[r²SCAN] (001) lithium oxide surface in Pnma, film thickness 14.6 Å: E_vac − E_CBM = 0.86 eV
[r²SCAN] bismuth oxyselenide in I4/mmm, substitutional S impurity at the Se site (S_Se), site fraction 1/5: substitutional energy = 0.04 eV
[r²SCAN] (10-10) Li2TlAsI6 surface in R-3, film thickness 8.3 Å: surface energy per unit area = 0.10 J/m²
[r²SCAN] Mg2Sc3Ni2, (110) film, about 11 Å thick (on the ordered crystal's own axes), with Cd for the outermost Mg: DOS near EF (about ±0.2 eV) = 0.873 states/eV per atom, DOS spin polarization near EF = 13.03 %, max. atomic spin moment ms = 0.522 μ_B
[r2SCAN+D3(BJ)-ATM] (010) AgCu3Au4Sn4 surface in C2/m, film thickness 19.6 Å: surface energy per unit area = 1.00 J/m²
[DFT-LDA] (001) wolframite indium tantalate surface, film thickness 5.2 Å: IP = 7.25 eV
[r²SCAN] Ir2CoZn in R3m: net spin moment = 0.68 Bohr magnetons per atom
[GGA-PBEsol] Ru6CoAg in P4/mmm, substitutional Au impurity at the Ag site (Au_Ag), site fraction 1/4: DOS near EF (about ±0.4 eV) = 1.261 states/eV per atom
[PET-OMat-S (machine-learned potential)] (110) Fe2CoPtB2 surface in Fmm2, film thickness 3.7 Å: surface energy per unit area = 1.93 J/m²
[GGA-PBEsol] Ni2CuAl3 in P21/m, neutral antisite Al on the Ni sublattice (Al_Ni) (site 1 of 2), 24-atom supercell, elemental reference states: E_f = 2.20 eV
[HSE] CrIr5 in P4/mmm, (110) surface, 3.8 Å film: work function = 5.57 eV
[HSE] (001) MnAu8Cu2 surface in C2/m, film thickness 12.1 Å: DOS near EF (about ±0.2 eV) = 0.238 states/eV per atom, DOS spin polarization near EF = -4.48 %
[r²SCAN] MnCo4Ni4 in I4/mmm (remark: without LO-TO splitting): highest optical phonon frequency at Γ = 269 cm^-1
[r²SCAN] LaRuFeP2 in I-4m2, (100) surface, 7.8 Å film: work function = 4.17 eV
[GGA-PBEsol] (010) Sc3As2 surface in Pnma, film thickness 3.9 Å: work function = 3.35 eV
[GGA-PBEsol] Mo3N2 in R-3c, (10-11) surface, 8.3 Å film: DOS near EF (about ±0.2 eV) = 0.676 states/eV per atom
[r2SCAN+D3(BJ)] (111) YbSn3 surface in Pm-3m, film thickness 10.7 Å: DOS near EF (about ±0.2 eV) = 0.378 states/eV per atom
[WC] (100) NbMo surface in P4/nmm, film thickness 9.0 Å: work function = 4.50 eV
[rev-vdW-DF2] Bi2Sb2SeTe5 in P2/m (remark: doubtful): optical constant k at λ = 589 nm = 6.169
[GGA-PBEsol] (010) NbMo4 surface in Fmmm, film thickness 4.5 Å: work function = 4.54 eV
[GGA-PBEsol] AgP2VS6, substitutional Zn impurity at the P site (Zn_P) in a sheet, site fraction 1/4 (remark: not the ground state; doubtful: the moment doesn't fit the electron count, so bands are partly filled on this k-mesh): DOS near EF (about ±0.4 eV) = 0.359 states/eV per atom, DOS spin polarization near EF = 18.03 %, total spin magnetic moment of the cell = 1.769 μ_B, max. atomic spin moment ms = 1.063 μ_B
[r2SCAN+SOC] Sr2PdNiAs4 in Pm, substitutional Cu impurity at the Pd site (Cu_Pd), site fraction 1/4: DOS near EF (about ±0.4 eV) = 0.386 states/eV per atom
[r²SCAN] Ti4Nb3VN8 in Cm, substitutional Mo impurity at the Ti site (Mo_Ti) (site 3 of 4), site fraction 1/12: a-axis lattice constant = 10.02 angstrom, lattice constant b = 3.025 angstrom, unit-cell parameter c = 10.64 angstrom, average bond length at the dopant site (6 nearest neighbors) = 2.201 angstrom, lattice volume change on a per-atom basis = 0.292 %
[r²SCAN] Pd2ZnIn in Fm-3m: a-axis lattice constant = 6.317 angstrom
[HSE] (001) nickel metavanadate surface in C2/c, film thickness 8.0 Å: IP = 9.18 eV
[MACE-MPA-0+D3(BJ) (machine-learned potential)] Hg2TeO4 in P2/c: average volume per atom = 19.9 Å³/atom
[GGA-PBEsol] (10-10) GaAl2N3 surface in P31m, film thickness 14.1 Å: IP = 5.93 eV
[SCAN+rVV10] Sc5Se4S in I4/m (remark: doubtful: the average over energy may be far from the value at the Fermi level itself, and can even change the other way): DOS near EF (about ±0.4 eV) = 0.481 states/eV per atom
[EV93] (010) Si2GeSn surface in Fmm2, hydrogen-terminated film, 9.7 Å thick: IP = 4.23 eV
[GGA-PBEsol] (100) strontium lanthanum gallate surface in I4mm, film thickness 5.8 Å: theoretical Eg^dir = 2.305 eV
[GGA-PBEsol] copper indium sulfide, thin (010)-oriented layer, ~8 Å thick, indexed on the ordered crystal's axes: IP = 5.19 eV
[LDA (VWN)] La3RhIn4 in Im-3m: theoretical band gap = 0.00 eV